Simulation summary

According to r2SCAN meta-GGA, a freestanding 1.17 nm thick membrane with (001) surface orientation, made of moly disilicide (MoSi$_2$) [I4/mmm, tetragonal] (9 atomic layers thick, terminated on each side by Si 1.29 Å above the next Mo plane before relaxation, ordered top-side O adsorption at 9.7×10¹⁴ atoms/cm²) (remark: not checked against measurements; partly reconstructed from the ideal cut) has an E$_{ads}$ per O atom (vs. ½ O$_2$, negative = exothermic, ZPE excluded) of -3.11 eV.

According to PBEsol on rescaled r2SCAN geometries, a freestanding 1.17 nm thick membrane with (10$\bar{1}$0) surface orientation, made of ruthenium metal (Ru) [P6$_3$/mmc, hexagonal] (atomic layers: 10, termination: Ru on both faces, cut 0.78 Å above the adjacent layer, top-face adsorbate: ordered O, 8.7 at./nm²) (remark: not checked against measurements) has an E$_{ads}$ per O atom (vs. ½ O$_2$, negative = exothermic, ZPE excluded) of -2.76 eV.

At the PBEsol on rescaled r2SCAN geometries level, a freestanding 0.77 nm thick membrane with (100) surface orientation, made of iridium (Ir) [Fm$\bar{3}$m, cubic] (4-atomic-layer slab, ordered O adsorption on the top side at a coverage of 6.7 × 10¹⁴ atoms/cm²) (remark: not checked against measurements) shows an E$_{ads}$ per O atom (vs. ½ O$_2$, negative = exothermic, ZPE excluded) of -2.17 eV.

At the RPBE on rescaled r2SCAN geometries level, a freestanding 1.13 nm thick membrane with (110) surface orientation, made of cobalt disilicide (CoSi$_2$) [Fm$\bar{3}$m, cubic] (6-atomic-layer slab, ordered O adsorption on the top side at a coverage of 5 × 10¹⁴ atoms/cm²) (remark: not checked against measurements) shows an E$_{ads}$ per O atom (vs. ½ O$_2$, negative = exothermic, ZPE excluded) of -3.28 eV.

According to PBEsol on rescaled r2SCAN geometries, a freestanding 1.76 nm thick membrane with (111) surface orientation, made of metallic rhodium (Rh) [Fm$\bar{3}$m, cubic] (8-atomic-layer slab, ordered O adsorption on the top side at a coverage of 8 × 10¹⁴ atoms/cm²) (remark: not checked against measurements; for the clean film: the relaxation wasn't fully converged) has an E$_{ads}$ per O atom (vs. ½ O$_2$, negative = exothermic, ZPE excluded) of -2.07 eV.

According to PBEsol on rescaled r2SCAN geometries, a freestanding 0.99 nm thick membrane with (110) surface orientation, made of copper dialuminide (CuAl$_2$) [I4/mcm, tetragonal] (ordered oxygen adsorption at 4.9 atoms/nm² on the upper face of a slab of 9 atomic planes, each side ending in Al initially 1.35 Å from the Al plane beneath) (remark: not checked against measurements) has an E$_{ads}$ per O atom (vs. ½ O$_2$, negative = exothermic, ZPE excluded) of -4.01 eV.

At the PBEsol on rescaled r2SCAN geometries level, a free-standing 1.07 nm thick (111) film of NiAl [Pm-3m] (13 atomic layers, both faces Al-terminated, with 7.1 O atoms/nm² adsorbed in an ordered layer on the top face) (remark: not checked against measurements) shows an E$_{ads}$ per O atom (vs. ½ O$_2$, negative = exothermic, ZPE excluded) of -3.01 eV.

According to PBEsol on rescaled r2SCAN geometries, a freestanding 0.71 nm thick membrane with (111) surface orientation, made of scandium trialuminide (Al$_3$Sc) [Pm$\bar{3}$m, cubic] (3-atomic-layer slab, ordered O adsorption on the top side at a coverage of 3.5 × 10¹⁴ atoms/cm²) (remark: not checked against measurements) has an E$_{ads}$ per O atom (vs. ½ O$_2$, negative = exothermic, ZPE excluded) of -4.66 eV.